Computed values

[r2SCAN] Ag9ZnIn2 (P4/mmm): interband ε2 at 3 eV = 5.3, interband ε2 at 5 eV = 3.4
[r2SCAN] trigonal Ni2Zn2Ge (P-3m1): incompressibility = 139 GPa
[r2SCAN] cubic Sc11Ir4 (Fm-3m): heat of formation = -0.75 eV atom⁻¹
[r2SCAN] tetragonal ordered SrZn2Ge1.5Si0.5 (P-4m2): spectral position of the reflectivity minimum = 710 nm, reflectance R(λ_dip) = 41 %
[r2SCAN] tetragonal Fe3Pd4Cu (P4/mmm): L* = 82, CIE 1976 a* coordinate = 0.00, b* coordinate in CIELAB colour space = 2, colour coordinate C* (CIELAB) = 2
[r²SCAN+U+rVV10] triclinic V3TeI4Br3 (P1): cell volume per atom = 30.9 Å^3/atom
[r2SCAN] tetragonal Sc6ZnIn (P4/mmm): reflectivity for light of wavelength 450 nm = 39 %, reflectivity for light of wavelength 550 nm = 53 %, reflectivity for light of wavelength 633 nm = 59 %, reflectivity for light of wavelength 650 nm = 60 %
[r2SCAN] cubic Co10AlB3 (Fm-3m): elastic stiffness constant C11 = 305 GPa, elastic stiffness constant C12 = 183 GPa, elastic stiffness constant C44 = 101 GPa
[r2SCAN] tetragonal NiAu2 (I4/mmm): DOS at the Fermi level (SOC included) = 0.55 per eV per atom
[r²SCAN+rVV10] orthorhombic FrCuNpSe3 (Cmcm): magnetization M = 0.00 μB/atom
[r2SCAN] LaYPdPt (Amm2): mean atoms-in-molecules (AIM) basin volume for La = 21.8 Å3, mean atoms-in-molecules (AIM) basin volume for Y = 16.2 Å3, mean atoms-in-molecules (AIM) basin volume for Pd = 26.7 Å3, mean atoms-in-molecules (AIM) basin volume for Pt = 30.2 Å3
[r2SCAN] La2RhZn3Ga4 (P-4m2): unscreened plasma frequency = 4.23 eV, rms electron group velocity at EF = 5.07 ×10⁵ m/s, figure of merit ρ0λ = 15.2 ×10⁻¹⁶ Ω m², ħω_p,min = 3.75 eV, maximum plasma energy ħω_p = 4.45 eV, resistivity × MFP along the best axis = 13.7 ×10⁻¹⁶ Ω m²
[r2SCAN] rhombohedral LaAsO3 (R3m): E_hull = 136 meV per atom, crystal binding energy relative to isolated atoms = 5.60 eV atom⁻¹, ρ = 4.31 g/cm³
[r2SCAN] hexagonal YCo3Ge2 (P6/mmm): hyperbolic bandwidth = 0.00 eV, mean imaginary part of the interband dielectric function from 800 to 2500 nm = 32
[r²SCAN+rVV10] orthorhombic RbLuMnS3 (Cmcm): Rb 4p electron count per atom (filled states) = 6.0, centroid of the occupied Rb 4p PDOS (E_VBM = 0) = -10.52 eV, Lu 5d electron count per atom (filled states) = 2.0, Lu 4f electron count per atom (filled states) = 14, centroid of the occupied Lu 4f PDOS (E_VBM = 0) = -4.11 eV, Mn 3d electron count per atom (filled states) = 5.4
[r2SCAN] triclinic Ti13S24 (P-1): incompressibility = 46 GPa